{"compound": "Zr2Sn", "space_group": "P6_3/mmc", "method": "LDA", "remark": "doubtful", "electronic density of states near the Fermi level (within about 0.2 eV) [states/eV per atom]": 0.436}